PET-OMAD-S (machine-learned potential) run on ZrSi6C3Ge4 [#44] (remark: without LO-TO splitting) finished: highest-frequency Γ mode without LO–TO splitting = 732 1/cm
MACE-MPA-0 (machine-learned potential) run on Fe2Pd8Co [C2/m] (remark: without LO-TO splitting) finished: highest-frequency Γ mode without LO–TO splitting = 208 1/cm
PET-OMAD-S+D3(BJ) (machine-learned potential) run on C8H6O4 [#2] (remark: without LO-TO splitting) finished: highest-frequency Γ mode without LO–TO splitting = 3133 1/cm
MACE-MPA-0 (machine-learned potential) run on LaCeCu2Ge2 [#187] (remark: without LO-TO splitting) finished: highest-frequency Γ mode without LO–TO splitting = 198 1/cm
PET-OMat-S (machine-learned potential) run on NaLiVF6 [#149] (remark: without LO-TO splitting) finished: highest-frequency Γ mode without LO–TO splitting = 568 1/cm
PET-OMat-S (machine-learned potential) run on Nb2Mo5 [R-3m] (remark: without LO-TO splitting) finished: highest-frequency Γ mode without LO–TO splitting = 244 1/cm
PBEsol run on Ba2HfO4 [I4/mmm], -1% biaxial strain in the (110) plane (remark: without LO-TO splitting) finished: highest-frequency Γ mode without LO–TO splitting = 561 1/cm
PET-OMat-S (machine-learned potential) run on Mo4V5CrCo2 [#12] (remark: without LO-TO splitting) finished: highest-frequency Γ mode without LO–TO splitting = 404 1/cm
PET-OMat-S (machine-learned potential) run on Mg2Sc2Li [#139] (remark: without LO-TO splitting) finished: highest-frequency Γ mode without LO–TO splitting = 383 1/cm
PBEsol run on RbPbAs [#186] (remark: without LO-TO splitting) finished: highest-frequency Γ mode without LO–TO splitting = 181 1/cm
PBEsol run on YSc2GaN4 [#8] (remark: without LO-TO splitting) finished: highest-frequency Γ mode without LO–TO splitting = 622 1/cm
vdW-DF-C09 run on SiH8 [#119] (remark: without LO-TO splitting) finished: highest-frequency Γ mode without LO–TO splitting = 4098 1/cm
r2SCAN run on Mg3CdPbSeTe4 [Cm] (remark: without LO-TO splitting) finished: highest-frequency Γ mode without LO–TO splitting = 270 1/cm
PET-OMat-S (machine-learned potential) run on MgY2Ag [#38] (remark: without LO-TO splitting) finished: highest-frequency Γ mode without LO–TO splitting = 241 1/cm
r2SCAN run on Y2OsNiGe4 [#38] (remark: without LO-TO splitting) finished: highest-frequency Γ mode without LO–TO splitting = 292 1/cm
rVV10 run on C18H4Br4N4S4 [#2] (remark: without LO-TO splitting) finished: highest-frequency Γ mode without LO–TO splitting = 3102 1/cm
MACE-MPA-0+D3(BJ) (machine-learned potential) run on CaMgPH [R-3m] (remark: without LO-TO splitting) finished: highest-frequency Γ mode without LO–TO splitting = 1136 1/cm
r2SCAN run on lanthanum oxyorthosilicate [#15], (001) biaxial strain, ε = -3% (remark: without LO-TO splitting) finished: highest-frequency Γ mode without LO–TO splitting = 969 1/cm
MACE-MPA-0 (machine-learned potential) run on Hf3Zr2In3 [#71] (remark: without LO-TO splitting) finished: highest-frequency Γ mode without LO–TO splitting = 157 1/cm
PET-OMat-S (machine-learned potential) run on Cu4Ni [I4/mmm] (remark: without LO-TO splitting) finished: highest-frequency Γ mode without LO–TO splitting = 265 1/cm
PET-OMat-S (machine-learned potential) run on NbWAl10 [#149] (remark: without LO-TO splitting) finished: highest-frequency Γ mode without LO–TO splitting = 372 1/cm
PBEsol run on ordered AlP0.5As0.5 [#156] (remark: without LO-TO splitting) finished: highest-frequency Γ mode without LO–TO splitting = 435 1/cm
PBEsol run on Eu2ZnH6 [#164] (remark: without LO-TO splitting) finished: highest-frequency Γ mode without LO–TO splitting = 1224 1/cm
PBEsol run on RhCo2Ni [Pmm2] (remark: without LO-TO splitting) finished: highest-frequency Γ mode without LO–TO splitting = 289 1/cm